Simulation summary

SbS (F-43m) was studied in HSE06+D3(BJ) (remark: doubtful: it includes the strain energy of another functional's geometry), where its total energy with respect to the P-3m1 structure equals 683.2 meV/atom.
Mo4CrMn3 (P4/mmm) was studied in PET-OMat-S (machine-learned potential), where its volume per atom equals 13.4 Å3/atom.
Within DFT-PBEsol, rock-salt HgO (Fm-3m) (started as I4/mmm) (remark: doubtful) is found to have an optical constant n at 193 nm of 1.532. Experimentally, HgO (montroydite, Pnma) has a refractive index of 2.5 (at 589 nm).
Within DFT-r2SCAN, Mo3Cr2 intermetallic (P4/mmm) (uniaxially strained by -1.2% along [001]) is found to have a calculated band gap E_g of 0.00 eV.
Sb2Al3PAs4 (Imm2) was studied in TASK, where its density of states within about 0.2 eV of the Fermi energy equals 0.283 states/eV per atom.
Within DFT-HSE06, the silver manganese titanium selenide AgMnTiSe4 (Imma) (remark: doubtful: it includes the strain energy of another functional's geometry) is found to have a formation energy from the elements of -0.78 eV/atom.
Within PET-OMAD-S (machine-learned potential), MgCuSn2Sb4 (I-4) is found to have a compression modulus of 44 GPa.
2H-niobium disulfide (uniaxially strained by -0.75% along [1-100]) was studied in r2SCAN+D3(BJ), where its density of states within about 0.2 eV of the Fermi energy equals 0.872 states/eV per atom, its strain energy E_s equals 0.586 meV/atom and its axial stress under uniaxial loading (tensile positive) equals -1.231 GPa.
BaPbHgO2Cl2 (Cm) was studied in DD-RSH-CAM, where its calculated lowest direct bandgap equals 5.350 eV.
Within PET-OMat-S (machine-learned potential), Nb5VCoCu (Pmm2) is found to have a volume per atom of 16.1 Å3/atom.
Pt3CuAl4 intermetallic (Pmmm) was studied in DFT-r2SCAN, where its optical reflectance for 589 nm light equals 59.34 %, its optical constant n at 589 nm equals 2.456, its k at 589 nm equals 3.495 and its k at 193 nm equals 1.816.
lutetium chloride (P6_3/m) (in the LuBr3 lattice) was studied in HSEsol, where its calculated lowest direct bandgap equals 5.394 eV.